Computed values

monoclinic ordered Pd₄Sn₀.₅Ge₀.₅ (#12) was studied in HSE, where its formation energy from the elements equals -0.44 eV/atom.
Within revTPSS, IrPtCu2 (P4mm) is found to have an average volume per atom of 13.0 A^3/atom.
Within HSE12, Li3TeH (Pm-3m) is found to have a theoretical band gap Eg of 3.89 eV.
Sr2As (I4/mmm) was studied in HSEsol, where its theoretical band gap Eg equals 0.00 eV.
Within HSE06+BSE, rhombohedral ordered Mg₀.₅Zn₀.₅O (#166) is found to have an Eb (lowest direct exciton) of 0.416 eV and a RI at 589 nm (incl. excitons) of 1.955.
Within PET-MAD-S 1.6 (machine-learned potential), TaNb3As4P4 (P1) is found to have a formation energy from the elements of -0.66 eV/atom.
Within PBEsol+U+SOC, zircon-type gadolinium arsenate is found to have a total magnetic moment per atom of 1.16 Bohr magnetons per atom.
Within HSE12, MgLuAu2Zn2 (P-3m1) (on the lattice of MgLaAu2Zn2) is found to have a theoretical band gap Eg of 0.00 eV.
tetragonal Co₂Si₃V (#115) was studied in HSE, where its theoretical band gap Eg equals 0.00 eV.
monoclinic CdCu₂S₃SeSi (#8) was studied in BLYP+U, where its conduction-band effective mass equals 0.15 mₑ.
Within HSE, rhombohedral BiGaMg₂O₆ (#146) is found to have an average volume per atom of 10.9 A^3/atom.
cubic Hf₃O₈Sn (#215) was studied in GGA-PBEsol (remark: without LO-TO splitting), where its maximum zone-center phonon frequency (no LO-TO splitting) equals 713 cm⁻¹.
LuAlTa2O8 (Imm2) was studied in PET-OMat-S (machine-learned potential), where its VRH shear modulus G equals 90.50 GPa, its E_Hill equals 235.5 GPa, its ν_VRH equals 0.301, its polycrystalline P-wave velocity equals 6.251 km s⁻¹, its polycrystalline transverse sound velocity equals 3.334 km s⁻¹ and its Debye temperature from elastic constants equals 487.6 K.
tetragonal AlHf₂Ta (#123) was studied in HSE (remark: doubtful: it includes the strain energy of another functional's geometry), where its formation energy from the elements equals -0.15 eV/atom.
Within DD-RSH-CAM, tetragonal AgAlSiTe₄ (#82) is found to have a theoretical min. direct gap of 2.497 eV.
Within GGA-PBEsol, orthorhombic NbPd₂ (#71) is found to have a lowest Γ-point phonon frequency excluding acoustic modes (imaginary reported as negative) of 137.1 cm⁻¹.